{"formula": "Hg3SeS2", "sg": "Cc", "case": "free carriers (electrons)", "xc": "r2SCAN with spin–orbit coupling", "remark": "The undoped crystal's own electrons and holes change the coefficient by 10 μV/K or more up to 10¹⁸ per cm³ at 300 K, up to 10¹⁹ at 600 K and up to 10¹⁹ at 900 K, and the second set's often at heavier doping and lower temperature too. Those values hang on the overlap, and on giving electrons and holes the same relaxation time. r2SCAN can close a real gap", "thermoelectric power (TEP) at 300 K with doping of 1e+18 per cubic centimetre [μV K⁻¹]": -56, "thermoelectric power (TEP) at 300 K with doping of 1e+19 per cubic centimetre [μV K⁻¹]": -52}
{"formula": "Ba2TeSe", "sg": "R-3m", "case": "holes", "xc": "HSE06 with spin–orbit coupling", "thermoelectric power (TEP) at 300 K with doping of 1e+18 per cubic centimetre [μV K⁻¹]": 423, "thermoelectric power (TEP) at 300 K with doping of 1e+19 per cubic centimetre [μV K⁻¹]": 237, "thermoelectric power (TEP) at 300 K with doping of 1e+20 per cubic centimetre [μV K⁻¹]": 110, "thermoelectric power (TEP) at 300 K with doping of 1e+21 per cubic centimetre [μV K⁻¹]": 44}
{"formula": "Ba2Cu2HfSe5", "sg": "C2/m", "case": "electrons", "xc": "r2SCAN with spin–orbit coupling", "remark": "The undoped crystal's own electrons and holes change the coefficient by 10 μV/K or more up to 10¹⁸ per cm³ at 300 K, up to 10¹⁹ at 600 K and up to 10²⁰ at 900 K, and the second set's often at heavier doping and lower temperature too. Those values hang on the gap, and on giving electrons and holes the same relaxation time. r2SCAN usually makes a gap too narrow. HSE06 gives these bands a gap of 0.67 eV", "thermoelectric power (TEP) at 300 K with doping of 1e+18 per cubic centimetre [μV K⁻¹]": -380, "thermoelectric power (TEP) at 300 K with doping of 1e+19 per cubic centimetre [μV K⁻¹]": -245, "thermoelectric power (TEP) at 300 K with doping of 1e+20 per cubic centimetre [μV K⁻¹]": -99, "thermoelectric power (TEP) at 300 K with doping of 1e+21 per cubic centimetre [μV K⁻¹]": -24}
{"formula": "Tl3BiCl6", "sg": "P42/m", "case": "electrons", "xc": "r2SCAN with spin–orbit coupling", "thermoelectric power (TEP) at 300 K with doping of 1e+18 per cubic centimetre [μV K⁻¹]": -464, "thermoelectric power (TEP) at 300 K with doping of 1e+19 per cubic centimetre [μV K⁻¹]": -275, "thermoelectric power (TEP) at 300 K with doping of 1e+20 per cubic centimetre [μV K⁻¹]": -132, "thermoelectric power (TEP) at 300 K with doping of 1e+21 per cubic centimetre [μV K⁻¹]": -19}
{"formula": "β-SnB4O7", "case": "hole carriers", "xc": "r2SCAN with spin–orbit coupling", "thermoelectric power (TEP) at 300 K with doping of 1e+18 per cubic centimetre [μV K⁻¹]": 561, "thermoelectric power (TEP) at 300 K with doping of 1e+19 per cubic centimetre [μV K⁻¹]": 365, "thermoelectric power (TEP) at 300 K with doping of 1e+20 per cubic centimetre [μV K⁻¹]": 182, "thermoelectric power (TEP) at 300 K with doping of 1e+21 per cubic centimetre [μV K⁻¹]": 63}
{"formula": "Ta3NaN5", "sg": "Cmcm", "case": "free carriers (electrons)", "xc": "r2SCAN with spin–orbit coupling", "remark": "The undoped crystal's own electrons and holes change the coefficient by 10 μV/K or more up to 10²¹ per cm³ at 300 K, up to 10²¹ at 600 K and up to 10²¹ at 900 K, and the second set's often at heavier doping and lower temperature too. Those values, of which some even have their sign reversed, hang on the overlap, and on giving electrons and holes the same relaxation time. r2SCAN can close a real gap. HSE06 gives these bands no gap", "thermoelectric power (TEP) at 300 K with doping of 1e+18 per cubic centimetre [μV K⁻¹]": 6, "thermoelectric power (TEP) at 300 K with doping of 1e+19 per cubic centimetre [μV K⁻¹]": 6, "thermoelectric power (TEP) at 300 K with doping of 1e+20 per cubic centimetre [μV K⁻¹]": 6, "thermoelectric power (TEP) at 300 K with doping of 1e+21 per cubic centimetre [μV K⁻¹]": 9}
{"formula": "orthorhombic-I ZrO2", "case": "free carriers (electrons)", "xc": "HSE06 with spin–orbit coupling", "thermoelectric power (TEP) at 300 K with doping of 1e+18 per cubic centimetre [μV K⁻¹]": -577, "thermoelectric power (TEP) at 300 K with doping of 1e+19 per cubic centimetre [μV K⁻¹]": -380, "thermoelectric power (TEP) at 300 K with doping of 1e+20 per cubic centimetre [μV K⁻¹]": -194, "thermoelectric power (TEP) at 300 K with doping of 1e+21 per cubic centimetre [μV K⁻¹]": -76}
{"formula": "Sr6YGaB6O18", "sg": "R-3", "case": "free carriers (electrons)", "xc": "HSE06 with spin–orbit coupling", "thermoelectric power (TEP) at 300 K with doping of 1e+18 per cubic centimetre [μV K⁻¹]": -408, "thermoelectric power (TEP) at 300 K with doping of 1e+19 per cubic centimetre [μV K⁻¹]": -217, "thermoelectric power (TEP) at 300 K with doping of 1e+20 per cubic centimetre [μV K⁻¹]": -71}
{"formula": "SrS2C2N2", "sg": "C2/c", "case": "free carriers (electrons)", "xc": "HSE06 with spin–orbit coupling", "thermoelectric power (TEP) at 300 K with doping of 1e+18 per cubic centimetre [μV K⁻¹]": -709, "thermoelectric power (TEP) at 300 K with doping of 1e+19 per cubic centimetre [μV K⁻¹]": -511, "thermoelectric power (TEP) at 300 K with doping of 1e+20 per cubic centimetre [μV K⁻¹]": -314, "thermoelectric power (TEP) at 300 K with doping of 1e+21 per cubic centimetre [μV K⁻¹]": -122}
{"formula": "GaSc2F9", "sg": "P-3m1", "case": "free carriers (electrons)", "xc": "HSE06 with spin–orbit coupling", "remark": "The electrons are so heavy that they may hop rather than move in bands, which the calculation assumes", "thermoelectric power (TEP) at 300 K with doping of 1e+18 per cubic centimetre [μV K⁻¹]": -846, "thermoelectric power (TEP) at 300 K with doping of 1e+19 per cubic centimetre [μV K⁻¹]": -648, "thermoelectric power (TEP) at 300 K with doping of 1e+20 per cubic centimetre [μV K⁻¹]": -450, "thermoelectric power (TEP) at 300 K with doping of 1e+21 per cubic centimetre [μV K⁻¹]": -254}
{"formula": "Sr2CaAsN", "sg": "Imma", "case": "electrons", "xc": "r2SCAN with spin–orbit coupling", "remark": "The undoped crystal's own electrons and holes change the coefficient by 10 μV/K or more up to 10¹⁸ per cm³ at 900 K, and the second set's often at heavier doping and lower temperature too. Those values hang on the gap, and on giving electrons and holes the same relaxation time. r2SCAN usually makes a gap too narrow. HSE06 gives these bands a gap of 1.09 eV", "thermoelectric power (TEP) at 300 K with doping of 1e+18 per cubic centimetre [μV K⁻¹]": -322, "thermoelectric power (TEP) at 300 K with doping of 1e+19 per cubic centimetre [μV K⁻¹]": -144, "thermoelectric power (TEP) at 300 K with doping of 1e+20 per cubic centimetre [μV K⁻¹]": -45}
{"formula": "BaAg2TiS4", "sg": "I222", "case": "electrons", "xc": "r2SCAN with spin–orbit coupling", "remark": "The undoped crystal's own electrons and holes change the coefficient by 10 μV/K or more up to 10¹⁸ per cm³ at 600 K and up to 10¹⁹ at 900 K, and the second set's often at heavier doping and lower temperature too. Those values, of which some even have their sign reversed, hang on the gap, and on giving electrons and holes the same relaxation time. r2SCAN usually makes a gap too narrow. HSE06 gives these bands a gap of 1.25 eV", "thermoelectric power (TEP) at 300 K with doping of 1e+18 per cubic centimetre [μV K⁻¹]": -530, "thermoelectric power (TEP) at 300 K with doping of 1e+19 per cubic centimetre [μV K⁻¹]": -334, "thermoelectric power (TEP) at 300 K with doping of 1e+20 per cubic centimetre [μV K⁻¹]": -157, "thermoelectric power (TEP) at 300 K with doping of 1e+21 per cubic centimetre [μV K⁻¹]": -56}
{"formula": "Ni4Ti3Sb4", "sg": "I-42m", "case": "free carriers (electrons)", "xc": "r2SCAN with spin–orbit coupling", "remark": "The undoped crystal's own electrons and holes change the coefficient by 10 μV/K or more up to 10¹⁸ per cm³ at 600 K and up to 10¹⁹ at 900 K, and the second set's often at heavier doping and lower temperature too. Those values hang on the gap, and on giving electrons and holes the same relaxation time. HSE06 gives these bands a gap of 0.81 eV", "thermoelectric power (TEP) at 300 K with doping of 1e+18 per cubic centimetre [μV K⁻¹]": -587, "thermoelectric power (TEP) at 300 K with doping of 1e+19 per cubic centimetre [μV K⁻¹]": -390, "thermoelectric power (TEP) at 300 K with doping of 1e+20 per cubic centimetre [μV K⁻¹]": -205, "thermoelectric power (TEP) at 300 K with doping of 1e+21 per cubic centimetre [μV K⁻¹]": -69}
{"formula": "kesterite SnZnCuAgSe4", "case": "hole carriers", "xc": "HSE06 with spin–orbit coupling", "thermoelectric power (TEP) at 300 K with doping of 1e+18 per cubic centimetre [μV K⁻¹]": 486, "thermoelectric power (TEP) at 300 K with doping of 1e+19 per cubic centimetre [μV K⁻¹]": 293, "thermoelectric power (TEP) at 300 K with doping of 1e+20 per cubic centimetre [μV K⁻¹]": 134, "thermoelectric power (TEP) at 300 K with doping of 1e+21 per cubic centimetre [μV K⁻¹]": 56}
{"formula": "AgBa2SbO6", "sg": "I4/m", "case": "free carriers (electrons)", "xc": "HSE06 with spin–orbit coupling", "thermoelectric power (TEP) at 300 K with doping of 1e+18 per cubic centimetre [μV K⁻¹]": -729, "thermoelectric power (TEP) at 300 K with doping of 1e+19 per cubic centimetre [μV K⁻¹]": -531, "thermoelectric power (TEP) at 300 K with doping of 1e+20 per cubic centimetre [μV K⁻¹]": -333, "thermoelectric power (TEP) at 300 K with doping of 1e+21 per cubic centimetre [μV K⁻¹]": -147}
{"formula": "pyrite-type GeN2", "sg": "Pa-3", "case": "electrons", "xc": "r2SCAN with spin–orbit coupling", "thermoelectric power (TEP) at 300 K with doping of 1e+18 per cubic centimetre [μV K⁻¹]": -594, "thermoelectric power (TEP) at 300 K with doping of 1e+19 per cubic centimetre [μV K⁻¹]": -396, "thermoelectric power (TEP) at 300 K with doping of 1e+20 per cubic centimetre [μV K⁻¹]": -207, "thermoelectric power (TEP) at 300 K with doping of 1e+21 per cubic centimetre [μV K⁻¹]": -67}
{"formula": "CoAs2", "sg": "P2_1/c", "case": "hole carriers", "xc": "r2SCAN with spin–orbit coupling", "remark": "The undoped crystal's own electrons and holes change the coefficient by 10 μV/K or more up to 10¹⁸ per cm³ at 300 K, up to 10²⁰ at 600 K and up to 10²⁰ at 900 K, and the second set's often at heavier doping and lower temperature too. Those values, of which some even have their sign reversed, hang on the gap, and on giving electrons and holes the same relaxation time. r2SCAN usually makes a gap too narrow. HSE06 gives these bands a gap of 0.28 eV", "thermoelectric power (TEP) at 300 K with doping of 1e+18 per cubic centimetre [μV K⁻¹]": 400, "thermoelectric power (TEP) at 300 K with doping of 1e+19 per cubic centimetre [μV K⁻¹]": 315, "thermoelectric power (TEP) at 300 K with doping of 1e+20 per cubic centimetre [μV K⁻¹]": 144, "thermoelectric power (TEP) at 300 K with doping of 1e+21 per cubic centimetre [μV K⁻¹]": 41}
{"formula": "Ag3CsS2", "sg": "C2/m", "case": "hole carriers", "xc": "r2SCAN with spin–orbit coupling", "remark": "The undoped crystal's own electrons and holes change the coefficient by 10 μV/K or more up to 10¹⁸ per cm³ at 600 K and up to 10¹⁹ at 900 K, and the second set's often at heavier doping and lower temperature too. Those values, of which some even have their sign reversed, hang on the gap, and on giving electrons and holes the same relaxation time. r2SCAN usually makes a gap too narrow. HSE06 gives these bands a gap of 1.31 eV", "thermoelectric power (TEP) at 300 K with doping of 1e+18 per cubic centimetre [μV K⁻¹]": 599, "thermoelectric power (TEP) at 300 K with doping of 1e+19 per cubic centimetre [μV K⁻¹]": 401, "thermoelectric power (TEP) at 300 K with doping of 1e+20 per cubic centimetre [μV K⁻¹]": 206, "thermoelectric power (TEP) at 300 K with doping of 1e+21 per cubic centimetre [μV K⁻¹]": 54}
{"formula": "BaNaBO3", "sg": "C2/m", "case": "hole carriers", "xc": "r2SCAN with spin–orbit coupling", "remark": "The holes are so heavy that they may hop rather than move in bands, which the calculation assumes", "thermoelectric power (TEP) at 300 K with doping of 1e+18 per cubic centimetre [μV K⁻¹]": 719, "thermoelectric power (TEP) at 300 K with doping of 1e+19 per cubic centimetre [μV K⁻¹]": 520, "thermoelectric power (TEP) at 300 K with doping of 1e+20 per cubic centimetre [μV K⁻¹]": 324, "thermoelectric power (TEP) at 300 K with doping of 1e+21 per cubic centimetre [μV K⁻¹]": 145}
{"formula": "HfCu2P2", "sg": "P-3m1", "case": "electrons", "xc": "r2SCAN with spin–orbit coupling", "remark": "The undoped crystal's own electrons and holes change the coefficient by 10 μV/K or more up to 10²¹ per cm³ at 300 K, up to 10²¹ at 600 K and up to 10²¹ at 900 K, and the second set's often at heavier doping and lower temperature too. Those values hang on the overlap, and on giving electrons and holes the same relaxation time. r2SCAN can close a real gap", "thermoelectric power (TEP) at 300 K with doping of 1e+18 per cubic centimetre [μV K⁻¹]": -3, "thermoelectric power (TEP) at 300 K with doping of 1e+19 per cubic centimetre [μV K⁻¹]": -3, "thermoelectric power (TEP) at 300 K with doping of 1e+20 per cubic centimetre [μV K⁻¹]": -3, "thermoelectric power (TEP) at 300 K with doping of 1e+21 per cubic centimetre [μV K⁻¹]": -5}
{"formula": "Li2Sn(OH)6·2H2O", "sg": "P2_1/c", "case": "hole carriers", "xc": "HSE06 with spin–orbit coupling", "remark": "The holes are so heavy that they may hop rather than move in bands, which the calculation assumes", "thermoelectric power (TEP) at 300 K with doping of 1e+18 per cubic centimetre [μV K⁻¹]": 828, "thermoelectric power (TEP) at 300 K with doping of 1e+19 per cubic centimetre [μV K⁻¹]": 630, "thermoelectric power (TEP) at 300 K with doping of 1e+20 per cubic centimetre [μV K⁻¹]": 431, "thermoelectric power (TEP) at 300 K with doping of 1e+21 per cubic centimetre [μV K⁻¹]": 230}
{"formula": "InBi3Ag4S8", "sg": "R-3m", "case": "hole carriers", "xc": "r2SCAN with spin–orbit coupling", "remark": "The undoped crystal's own electrons and holes change the coefficient by 10 μV/K or more up to 10²⁰ per cm³ at 300 K, up to 10²¹ at 600 K and up to 10²¹ at 900 K, and the second set's often at heavier doping and lower temperature too. Those values hang on the overlap, and on giving electrons and holes the same relaxation time. r2SCAN can close a real gap. HSE06 gives these bands a gap of 0.06 eV", "thermoelectric power (TEP) at 300 K with doping of 1e+18 per cubic centimetre [μV K⁻¹]": 42, "thermoelectric power (TEP) at 300 K with doping of 1e+19 per cubic centimetre [μV K⁻¹]": 44, "thermoelectric power (TEP) at 300 K with doping of 1e+20 per cubic centimetre [μV K⁻¹]": 56, "thermoelectric power (TEP) at 300 K with doping of 1e+21 per cubic centimetre [μV K⁻¹]": 70}
{"formula": "Cs3GeF7", "sg": "P4/mbm", "case": "free carriers (electrons)", "xc": "r2SCAN with spin–orbit coupling", "thermoelectric power (TEP) at 300 K with doping of 1e+18 per cubic centimetre [μV K⁻¹]": -418, "thermoelectric power (TEP) at 300 K with doping of 1e+19 per cubic centimetre [μV K⁻¹]": -226, "thermoelectric power (TEP) at 300 K with doping of 1e+20 per cubic centimetre [μV K⁻¹]": -75}
{"formula": "NaBrO2·3H2O", "sg": "P-1", "case": "hole carriers", "xc": "HSE06 with spin–orbit coupling", "remark": "The holes are so heavy that they may hop rather than move in bands, which the calculation assumes", "thermoelectric power (TEP) at 300 K with doping of 1e+18 per cubic centimetre [μV K⁻¹]": 680, "thermoelectric power (TEP) at 300 K with doping of 1e+19 per cubic centimetre [μV K⁻¹]": 482, "thermoelectric power (TEP) at 300 K with doping of 1e+20 per cubic centimetre [μV K⁻¹]": 285, "thermoelectric power (TEP) at 300 K with doping of 1e+21 per cubic centimetre [μV K⁻¹]": 102}